Simulation summary

MoB₆O₁₂ [R-3] by r2SCAN → total magnetic moment per atom 0.00 μB/atom
Tl₃₁Cu(P₂O₇)₈ [P3] by r2SCAN → total magnetic moment per atom 0.00 μB/atom
Sr₂FeCrO₈ [P-1] by r2SCAN → total magnetic moment per atom 0.00 μB/atom
CaRh₃As₂ [C2/m] by r2SCAN → total magnetic moment per atom 0.00 μB/atom
TaInSi [P4/nmm] by r2SCAN → total magnetic moment per atom 0.00 μB/atom
Cs₃AgSn₄ [P-4m2] by r2SCAN+rVV10 → total magnetic moment per atom 0.00 μB/atom
Ca₃HfZrO₇ [P2₁] by r2SCAN → total magnetic moment per atom 0.00 μB/atom
Zr2SnN4 [Fd-3m] by r2SCAN+rVV10 → total magnetic moment per atom 0.00 μB/atom
Sr₃Y₈GeF₃₂ [Pm] by r2SCAN0 → total magnetic moment per atom 0.00 μB/atom
Rb2LiCuSeS [Pmm2] by rev-vdW-DF2 → total magnetic moment per atom 0.00 μB/atom
BiIn₃₁Sn₈S₃₂ [R3] by HSEsol → total magnetic moment per atom 0.00 μB/atom
Ba₃Sr(O₂)₄ [Cmmm] by r2SCAN+rVV10 → total magnetic moment per atom 0.00 μB/atom